H-terminated Ge(110) except at the reaction site, reaction CH3* + H* → CH4(g) (recombinative desorption) at two top atoms that face each other across a trough (Ge-CH3 and Sn-H), slab model with a 1.36 nm² lateral cell
functional: HSE06-D3(BJ)//r2SCAN+rVV10
remark: not checked against measurements
ΔE_rxn (separated products): 1.03 eV
reaction energy, final state = products on the surface before desorption: 0.84 eV
ΔE_des of the gaseous product: 0.19 eV

CH3 adsorbed on Al-terminated RuAl(100) precovered with 1.9 tmm per nm², 1.07 nm² cell, tmm: trimethylenemethane
functional: r2SCAN+rVV10//rev-vdW-DF2
remark: the same calculation in rev-vdW-DF2 missed its lab check on clean surfaces
binding energy to the surface (negative if bound): -2.19 eV
ΔE_ads relative to the clean surface (positive = weaker adsorption): -0.06 eV